First-principles data

Compound, Space group, System, Theory, Result
W2MoCr, Fm-3m, on the lattice of V2MoCr, LAK, mean density of states in a window of roughly ±0.2 eV centred on EF 0.338 states/eV per atom; mean Fermi velocity ⟨vF⟩ 5.443 10⁵ m/s; spin polarization P close to the Fermi level -9.91 %; highest spin magnetic moment among all atomic sites 0.666 μ_B
RbLiCdSe2 (rubidium lithium cadmium selenide), #119, -, PBEsol, Debye temperature (elastic) 188.8 K
Al4Sb3As, P-43m, -, PBEsol, cell volume per atom 27.5 Å^3/atom
MgV4InN2 (magnesium vanadium indium nitride), #187, -, PBEsol, bulk elastic modulus 145 GPa
Cu3P, P6322, -, HSE06, calculated VBM–CBM gap 0.00 eV
intermetallic Zr2CoNi, #11, under 12 GPa, PBEsol, mean density of states in a window of roughly ±0.2 eV centred on EF 0.759 states/eV per atom
AgBiOTe, #129, "+0.75% shear, axes [001] and [110]", r2SCAN, mean nearest-neighbour distance 2.626 angstrom; shortest Ag nearest-neighbour distance 2.886 angstrom; longest Ag–neighbour distance in the first coordination sphere 2.908 angstrom
wurtzite BN, -, "+1.5% shear, axes [11-20] and [1-100]", PBEsol, minimum optical phonon frequency ω_min at the Γ point (imaginary modes negative) 467.8 cm^-1